{"formula": "IrSi", "sg": "Pnma", "case": "P at a vacancy trap on the Ir sublattice, P next to 5 Ir, one Si atom moved from its own site to a site of Ir, including the vacancy's formation, P taken from P2 gas, removed Ir referred to the pure element", "xc": "r2SCAN+rVV10 on rescaled r2SCAN geometries", "remark": "not checked against measurements", "solution energy without ZPE correction [eV]": 0.84, "heat of solution with the ZPE correction calculated in r2SCAN [eV]": 0.88}
{"formula": "an antiparallel bilayer of GeI2 in AbC AcB stacking", "case": "sites lettered from the bottom, anions in capitals", "xc": "rev-vdW-DF2 with spin-orbit coupling", "remark": "not checked against measurements", "atom-averaged electrostatic potential of the upper layer minus that of the lower layer [mV]": 9.6}
{"formula": "Pd segregated at the Σ5 (310)[001] symmetric tilt grain boundary in fcc Ir", "case": "one solute atom per 0.94 nm²", "xc": "DFT (r2SCAN)", "remark": "only its sign was checked against measurements", "Rice-Wang ΔW_sep per solute, no solute migration to a better surface site after cleavage (< 0 embrittling) [eV]": -0.24, "change in work of separation per unit area (solute left in its as-cleaved position) [J m⁻²]": -0.04}
{"formula": "bulk BaF2", "sg": "Fm-3m", "case": "etch reaction BaF2(s) + 2 CH3OH(g) → Ba(OCH3)2(g) + 2 HF(g)", "xc": "r2SCAN+rVV10", "overall reaction energy, normalised to the number of atoms removed [eV]": 5.56}
{"formula": "C", "sg": "Fd-3m", "case": "Pt on C's site, charge -2, spin 1, about C3v symmetry, nucleus: C with 4 C at 1.54 to 1.57 Å, 2.91 Å from the atom with the most spin, mean of 6 alike", "xc": "PBEsol on HSE06 geometries", "remark": "the ground state is unsure", "isotropic ¹³C hyperfine coupling constant [MHz]": 8.61, "¹³C anisotropic hyperfine parameter b (A∥ = a + 2b) [MHz]": 0.52, "spin density integrated over the atom's Voronoi cell [electrons]": 0.014}
{"formula": "reaction Rh(EtCp)(cod)* → Rh(cyclo[CH2CH2CHCHCH2CHCHCH])(EtCp)* + H* on Rh(111) precovered with 5.7 NH per nm²", "case": "1.57 nm² cell, cod: 1,5-cyclooctadiene", "xc": "RPBE//rev-vdW-DF2", "remark": "any barrier to entering the layer is left out", "transition-state energy relative to the gas-phase reactant [eV]": 2.45}
{"formula": "polar orthorhombic (Pca21) HfO₂ with Al on 12.5% of the cation sites and Mo on 6.25% of the cation sites", "case": "stress-free, one quasi-random Hf26Al4Mo2O64 cell, uniform polarization reversal with the polar and spacer layers swapping roles", "xc": "DFT (PBEsol)", "remark": "the same calculation in r2SCAN+rVV10 missed its lab check; real films switch at far lower fields", "intrinsic coercive field for forward switching, from the steepest slope of the energy path [MV/cm]": 7.1, "intrinsic Ec from the steepest slope of the path (backward) [MV/cm]": 10.6}
{"formula": "β-Si₃N₄(101̄0) surface with 4.5 NH₂ groups and 4.5 NH groups per nm²", "case": "etch step (*N)2SiF2 + HF(g) + HF(g) → (*N)SiF3 + *NH + HF(g) (HF breaking the Si-N back bond, with a second HF as the proton's relay; once the site has reacted with 1 HF), 1.32 nm² cell", "xc": "r2SCAN+rVV10", "remark": "so low a frequency is only rough", "lower bound for the imaginary wavenumber at the transition state [cm-1]": 193}
{"formula": "B1-phase AlN with Sr occupying 12.5% and Ti occupying 12.5% of cation sites", "case": "stress-free, one quasi-random Al36Sr6Ti6N48 cell", "xc": "r2SCAN+rVV10", "remark": "not checked against measurements", "lattice parameter a [angstrom]": 4.317}
{"formula": "3C-SiC(001) (2×1), H-covered apart from the site", "case": "reaction CH3Cl(g) → CH3* + Cl* (dissociative adsorption) at the two atoms of one dimer (bare Si and bare Si), 1.52 nm² cell", "xc": "rev-vdW-DF2//r2SCAN+rVV10", "remark": "r2SCAN+rVV10 missed its lab check on barriers", "activation barrier from the adsorbed state [eV]": 0.44, "transition-state energy relative to the separated reactants [eV]": -0.21, "backward reaction barrier [eV]": 3.99}
{"formula": "amorphous Ga₂O₃ (a-Ga₂O₃)", "case": "O atom (bonded to 3 Ga at 1.85 to 2.01 Å), defect-free, quenched sample 8", "xc": "LAK on r2SCAN geometries", "remark": "such values missed their lab check; a learned potential made the glass", "¹⁷O C_Q [MHz]": 5.25}
{"formula": "alpha-Al2O3", "sg": "R-3c", "case": "Co on Al's site, charge +1, spin 1/2, about C3 symmetry, nucleus: Al with 6 O at 1.84 to 2.04 Å, 3.57 Å from the atom with the most spin, mean of 3 alike", "xc": "PBEsol on HSE06 geometries", "²⁷Al nuclear quadrupole coupling constant (NQCC) [MHz]": 3.21, "spin density integrated over the atom's Voronoi cell [electrons]": 0.001}
{"formula": "elementary step MoO₂F₂* → MoOF₂* + O* on C₂H₅-covered Mo(110) with 3.6 preadsorbed C₂H₅ per nm²", "case": "1.12 nm² cell", "xc": "rev-vdW-DF2", "remark": "this method missed its lab check on clean surfaces' barriers; the layer rearranges into a higher form than its reference, and a lower one may exist; the clean surface was searched harder than the layer", "change in transition-state energy from the clean surface, with both energies relative to the gas [eV]": 0.21}
{"formula": "W on Hf's site near the interface of amorphous HfO2 on monolayer WSe2", "case": "2.7 Å into the amorphous HfO2 from interface 1, at a site bonded to 7 O", "xc": "HSE06+D3(BJ)", "remark": "one site in one model; this method missed its lab check", "vertical transition level εv(0 → +1) above the monolayer WSe₂ valence band maximum [eV]": 0.33, "lattice relaxation energy following the vertical 0 → +1 transition [eV]": 1.06, "offset ΔQ of the potential energy minima in the configuration coordinate diagram, +1/0 [amu^½ Å]": 3.8}
{"formula": "monoclinic HfO₂", "sg": "P2₁/c", "case": "tantalum-magnesium pair (TaHf–MgHf), charge -2, spin 1/2, about C1 symmetry, nucleus: Hf with 7 O at 2.06 to 2.24 Å, 3.44 Å from the atom with the most spin", "xc": "hybrid DFT (HSE06)", "spin density integrated over the atom's Voronoi cell [electrons]": 0.010, "d-orbital spin population in the atom's PAW sphere [electrons]": 0.009}
{"formula": "(0001) GaN capped with Al₂SiO₅", "case": "added O atom (bonded to 3 Ga at 1.90 to 1.92 Å; 1.2 Å into the GaN from the interface at the N face (000-1) of GaN) at an N dangling bond (backed by three Ga) with O in place of the N (charge 0; 1.2 Å into the GaN from the interface at the N face (000-1) of GaN) in a stack", "xc": "HSE06 ΔSCF", "remark": "atoms' shifts narrowly missed their lab check; one small model of the interface; includes this model's interface dipole", "core-level shift (CLS) of O 1s from its mean binding energy inside the pristine (defect-free) amorphous Al₂SiO₅ [eV]": -0.44}
{"formula": "tetragonal (P42/nmc) phase of ZrO₂ doped with La on 12.5% of cation sites, with 3.12% of the O sites vacant for charge compensation", "case": "clamped to the polar phase's (111) plane at 0% biaxial strain, in its own lowest orientation, one quasi-random Zr28La4O62 cell", "xc": "DFT (PBEsol)", "remark": "the same calculation in r2SCAN+rVV10 missed its lab check; the polar phase is strongly distorted", "relative energy (polar Pca2_1 film = 0) [meV per formula unit]": -28.8}
{"formula": "gaseous AsEt2", "case": "name: diethylarsenic", "xc": "G0W0@ωB97X-D3(BJ)//ωB97X-D3(BJ)", "remark": "not checked against measurements", "electron binding energy of occupied level 7, numbered downward from the highest with degenerate levels taken together [eV]": 12.9, "electron binding energy of occupied level 8, numbered downward from the highest with degenerate levels taken together [eV]": 13.5, "electron binding energy of occupied level 9, numbered downward from the highest with degenerate levels taken together [eV]": 14.1, "electron binding energy of occupied level 10, numbered downward from the highest with degenerate levels taken together [eV]": 14.9, "electron binding energy of occupied level 11, numbered downward from the highest with degenerate levels taken together [eV]": 15.3, "electron binding energy of occupied level 12, numbered downward from the highest with degenerate levels taken together [eV]": 15.6}
{"formula": "bare WC(0001), ending in W", "case": "ordered monolayer of the thiol C6H6S (R-SH → RS* + ½ H2, R = phenyl), 3.9 molecules per nm², 2 per cell", "xc": "BEEF-vdW on rev-vdW-DF2 geometries", "remark": "not checked against measurements", "surface work function prior to functionalisation [eV]": 5.11}
{"formula": "a-In–Ga–Zn–O with cation ratio In:Ga:Zn = 3:1:2", "case": "In atom (bonded to 5 O; to 6 O without the defect; 2.55 Å from the defect) at an O vacancy holding two H (charge +2; as one H on metal and a hydroxyl; the missing O was bonded to 4 In; nearest metals In at 2.1 Å, In at 2.3 Å, In at 2.3 Å, In at 2.6 Å and Ga at 3.5 Å)", "xc": "LAK on r2SCAN geometries", "remark": "such values missed their lab check, which had only other elements; a learned potential made the glass", "¹¹⁵In nuclear quadrupole coupling constant (C_Q) [MHz]": 215}
{"formula": "Mg₃CdTe₄", "sg": "P4̄3m", "case": "tantalum substituting for magnesium (TaMg), an ordered alloy, with the pure elements as reservoirs", "xc": "r2SCAN+rVV10 with HSE06 band edges", "remark": "not checked against measurements", "formation energy with the Fermi level at midgap [eV]": 3.71, "most stable charge state with the Fermi level at midgap [e]": 1}
{"formula": "a-In–Ga–Zn–O with cation ratio In:Ga:Zn = 3:1:1", "case": "Zn atom (bonded to 4 O; 2.86 Å from the defect) at interstitial H (charge -1; as H on metal; nearest metals In at 1.9 Å, In at 2.2 Å, Ga at 2.8 Å, Zn at 2.9 Å and In at 2.9 Å)", "xc": "HSE06 on r2SCAN geometries", "remark": "such values missed their lab check; a learned potential made the glass; usually not the lowest form at this charge", "⁶⁷Zn quadrupolar coupling constant C_Q [MHz]": -16.8}
{"formula": "α-cristobalite SiO2(101) with 4.9 single silanols per nm²", "case": "band of the antisymmetric In-C stretch of CH3 bonded to In (one mode per cell) at the reacting site after the step Hf-O-H* + InMe3 → Hf-O-InMe2* + CH4 (earlier: HfCl4 binds at O-H and loses Cl as HCl, then H2O replaces the grafted group's Cl with OH, releasing HCl (three times)), 1.6 nm² cell", "xc": "r2SCAN+rVV10", "remark": "such values missed their lab check in r2SCAN+rVV10; the product may have lower forms", "wave number (harmonic) [cm-1]": 540, "harmonic wavenumber with deuterium substituted for hydrogen [cm-1]": 495}
{"formula": "zinc-blende InP", "sg": "F4̄3m", "case": "gallium substituting for phosphorus (GaP), charge -1, spin 1/2, about C1 symmetry, nucleus: P with 4 In at 2.56 to 2.58 Å, 4.21 Å from the atom with the most spin", "xc": "r2SCAN on HSE06 geometries", "remark": "the isotropic part lacks core polarization", "isotropic ³¹P hyperfine coupling constant [MHz]": 89.4, "dipolar ³¹P hyperfine coupling T (A∥ = A_iso + 2T) [MHz]": 22.3}